Computed values

Crystal	Case	Theory	Remark	Result
the first transition state in the aqueous cleavage of the Si-Si bond of Si(SiH3)2F-SiH3 (a cluster model of silicon) by HF	3 further explicit waters, etchant at 1 mol/L, associative path; at this point: Si-F forms and H transfer	B3LYP-D4/C-PCM	-	Si-Si distance (bond to the leaving group) 2.344 Å; magnitude of the imaginary frequency 494 cm-1; Si-F distance (forming bond) 2.320 Å; angle between the forming bond and the bond to the leaving group 78 degrees
first transition state in the aqueous cleavage of the Si-Si bond of Si(SiH3)F2-SiH3 (a cluster model of silicon) by OH⁻	3 further explicit waters, etchant at 1 mol/L, associative path; at this point: Si-O forms and 2 H transfers	B3LYP-D4/C-PCM	-	Si-Si distance (bond to the leaving group) 2.348 Å; magnitude of the imaginary frequency 754 cm-1; Si-O distance (forming bond) 2.561 Å; angle between the forming bond and the bond to the leaving group 76 degrees
reaction of SiH2Cl2 with Si2H6 to form SiH3SiH2Cl and SiH3Cl in the gas phase	-	ωB97X-D3(BJ)	-	Si-Si distance (new bond in the first product) 2.33 Å; Si-Si Mayer bond order (new bond in the first product) 0.94; Hirshfeld charge on the Si at the reaction site in the first product 0.25 e; Si-Cl distance (new bond in the second product) 2.05 Å; Si-Cl Mayer bond order (new bond in the second product) 1.13; Hirshfeld charge on the Si in the second product 0.34 e
third transition state in the aqueous cleavage of the Si-Si bond of Si(OH)-Si under the dimer of a nine-atom cage cut from Si(100) and capped with H (a cluster model of silicon) by F⁻	3 further explicit waters, etchant at 1 mol/L, associative path; at this point: H transfer	B3LYP-D4/C-PCM	-	Si-Si distance (bond to the leaving group) 3.914 Å; magnitude of the imaginary frequency 926 cm-1
second transition state in the aqueous cleavage of the Si-Si bond of Si(OH)-Si across the dimer of a nine-atom cage cut from Si(100) and capped with H (a cluster model of silicon) by HF	3 further explicit waters, etchant at 1 mol/L, associative path; at this point: Si-Si breaks	B3LYP-D4/C-PCM	-	Si-Si distance (bond to the leaving group) 3.344 Å; magnitude of the imaginary frequency 63 cm-1
first transition state in the aqueous cleavage of the Si-Si bond of Si(SiH3)F2-SiH3 (a cluster model of silicon) by water (helped by H3PO4)	3 further explicit waters, etchant at 1 mol/L, associative path; at this point: Si-O forms and H transfer	B3LYP-D4/C-PCM	-	Si-Si distance (bond to the leaving group) 2.350 Å; magnitude of the imaginary frequency 654 cm-1; Si-O distance (forming bond) 2.097 Å; angle between the forming bond and the bond to the leaving group 87 degrees
the second transition state in the aqueous oxidation of the Si-Si bond of SiHF-Si on an edge of a ten-atom cage cut from silicon and capped with H, as on a (100) face (a cluster model of silicon) by H2O2	3 further explicit waters, etchant at 1 mol/L, multistep oxidation; at this point: Si-O forms, Si-Si breaks, O-O breaks and 2 H transfers	B3LYP-D4/C-PCM	-	Si-Si distance (bond to the leaving group) 2.464 Å; magnitude of the imaginary frequency 538 cm-1
first transition state in the aqueous cleavage of the Si-Si bond of Si(OH)-Si at a corner of a ten-atom cage cut from silicon and capped with H, as on a (111) face (a cluster model of silicon) by HF2⁻	3 further explicit waters, etchant at 1 mol/L, associative path; at this point: Si-F forms	B3LYP-D4/C-PCM	-	Si-Si distance (bond to the leaving group) 2.348 Å; magnitude of the imaginary frequency 111 cm-1; Si-F distance (forming bond) 2.159 Å; angle between the forming bond and the bond to the leaving group 85 degrees
the second transition state in the aqueous cleavage of the Si-Si bond of SiH(OSiH3)2-SiH3 (a cluster model of silicon's native oxide) by OH⁻	3 further explicit waters, etchant at 1 mol/L, associative path; at this point: Si-Si breaks	B3LYP-D4/C-PCM	-	Si-Si distance (bond to the leaving group) 2.947 Å; magnitude of the imaginary frequency 106 cm-1
second intermediate in the aqueous cleavage of the Si-Si bond of Si(SiH3)F2-SiH3 (a cluster model of silicon) by HF with acetic acid	3 further explicit waters, etchant at 1 mol/L, its parts already together, associative path; at this point: with the bond broken and a new group on the center	B3LYP-D4/C-PCM	-	Si-Si distance (bond to the leaving group) 3.855 Å
the second intermediate in the aqueous cleavage of the Si-Si bond of SiH2(OH)-Si(OH)3 (a cluster model of silicon) by water	3 further explicit waters, in pure water, associative path; at this point: with the bond broken and a new group on the center	B3LYP-D4/C-PCM	-	Si-Si distance (bond to the leaving group) 4.600 Å
first transition state in the aqueous oxidation of the Si-Si bond of SiH2(OH)-SiH2F (a cluster model of silicon) by HO2⁻	3 further explicit waters, etchant at 1 mol/L, multistep oxidation; at this point: Si-O forms and 2 H transfers	B3LYP-D4/C-PCM	-	Si-Si distance (bond to the leaving group) 2.365 Å; magnitude of the imaginary frequency 1072 cm-1
third transition state in the aqueous cleavage of the Si-Si bond of Si(GeH3)2(OH)-SiH3 (a cluster model of SiGe) by HF2⁻	3 further explicit waters, etchant at 1 mol/L, associative path; at this point: H transfer	B3LYP-D4/C-PCM	the vibrations don't confirm a saddle	Si-Si distance (bond to the leaving group) 4.325 Å
intermediate in the aqueous cleavage of the Si-Si bond of Si(SiH3)F2-SiH3 (a cluster model of silicon) by HO2⁻ (keeping its O-O bond)	3 further explicit waters, etchant at 1 mol/L, associative path; at this point: adduct	B3LYP-D4/C-PCM	-	Si-Si distance (bond to the leaving group) 2.367 Å; Si-O distance (new bond) 1.808 Å; angle between the new bond and the bond to the leaving group 87 degrees
second transition state in the aqueous cleavage of the Si-Si bond of Si(OH)3-SiH2OH (a cluster model of silicon) by water	3 further explicit waters, in pure water, associative path; at this point: H transfer	B3LYP-D4/C-PCM	-	Si-Si distance (bond to the leaving group) 2.361 Å; magnitude of the imaginary frequency 428 cm-1
the third transition state in the aqueous cleavage of the Si-Si bond of SiH(SiH3)2-SiH3 (a cluster model of silicon) by OH⁻	3 further explicit waters, etchant at 1 mol/L, associative path; at this point: H transfer	B3LYP-D4/C-PCM	-	Si-Si distance (bond to the leaving group) 4.017 Å; magnitude of the imaginary frequency 800 cm-1
first intermediate in the aqueous cleavage of the Si-Si bond of SiH(OSiH3)2-SiH3 (a cluster model of silicon's native oxide) by HF2⁻	3 further explicit waters, etchant at 1 mol/L, associative path; at this point: adduct	B3LYP-D4/C-PCM	-	Si-Si distance (bond to the leaving group) 2.356 Å; Si-F distance (new bond) 1.864 Å; angle between the new bond and the bond to the leaving group 85 degrees
second transition state in the aqueous oxidation of the Si-Si bond of SiH(GeH3)2-SiH3 (a cluster model of SiGe) by HO2⁻	3 further explicit waters, etchant at 1 mol/L, multistep oxidation; at this point: Si-O forms, Si-Si breaks and O-O breaks	B3LYP-D4/C-PCM	-	Si-Si distance (bond to the leaving group) 2.471 Å; magnitude of the imaginary frequency 516 cm-1; Si-O distance (forming bond) 2.525 Å; angle between the forming bond and the bond to the leaving group 42 degrees
first intermediate in the aqueous cleavage of the Si-Si bond of Si(OH)3-SiH3 (a cluster model of silicon) by F⁻	no further explicit waters, etchant at 1 mol/L, associative path; at this point: adduct	B3LYP-D4/C-PCM	-	Si-Si distance (bond to the leaving group) 2.355 Å; Si-F distance (new bond) 1.816 Å; angle between the new bond and the bond to the leaving group 84 degrees
first transition state in the aqueous oxidation of the Si-Si bond of SiH(SiH3)2-SiH3 (a cluster model of silicon) by H2O2 with F⁻	3 further explicit waters, etchant at 1 mol/L, its parts already together, multistep oxidation; at this point: Si-O forms and 2 H transfers	B3LYP-D4/C-PCM	-	Si-Si distance (bond to the leaving group) 2.350 Å; magnitude of the imaginary frequency 173 cm-1
intermediate in the aqueous oxidation of the Si-Si bond of Si(SiH3)(OH)2-SiH3 (a cluster model of silicon) by H2O2 with F⁻	3 further explicit waters, etchant at 1 mol/L, its parts already together, multistep oxidation; at this point: adduct	B3LYP-D4/C-PCM	-	Si-Si distance (bond to the leaving group) 2.382 Å
second transition state in the aqueous oxidation of the Si-Si bond of Si(OH)3-SiH3 (a cluster model of silicon) by HO2⁻	4 further explicit waters, etchant at 1 mol/L, multistep oxidation; at this point: Si-O forms, Si-Si breaks, O-O breaks and H transfer	B3LYP-D4/C-PCM	-	Si-Si distance (bond to the leaving group) 2.487 Å; magnitude of the imaginary frequency 492 cm-1
second intermediate in the aqueous cleavage of the Si-Si bond of Si(OH)3-SiH3 (a cluster model of silicon) by HF2⁻ with NH4⁺	3 further explicit waters, etchant at 1 mol/L, its parts already together, associative path; at this point: with the bond broken and a new group on the center	B3LYP-D4/C-PCM	-	Si-Si distance (bond to the leaving group) 4.144 Å; Si-F distance (new bond) 1.615 Å; angle between the new bond and the bond to the leaving group 81 degrees
second transition state in the aqueous cleavage of the Si-Si bond of SiH(OH)-SiH2 in the ring SiH(OH)(SiH2)4 (a cluster model of amorphous silicon) by OH⁻	3 further explicit waters, etchant at 1 mol/L, direct path with no adduct; at this point: H transfer	B3LYP-D4/C-PCM	-	Si-Si distance (bond to the leaving group) 4.042 Å; magnitude of the imaginary frequency 1126 cm-1